{"formula": "YNi3Al9", "sg": "R32", "case": "(0001) surface, ending in Y2Al3 over 3 Al", "xc": "DFT-r2SCAN", "work function [eV]": 4.0}
{"formula": "Mo3Si4U2", "sg": "P21/c", "case": "(001) facet, terminated by half a layer of Mo over U", "xc": "DFT-r2SCAN", "work function [eV]": 3.4}
{"formula": "CaIn4Rh", "sg": "Pmma", "case": "(100) facet, terminated by In over In and CaRhIn", "xc": "DFT-r2SCAN", "work function [eV]": 4.3}
{"formula": "Ba2La3Si7", "sg": "P-62m", "case": "(11-20) facet, terminated by half a layer of La over La", "xc": "DFT-r2SCAN", "work function [eV]": 2.4}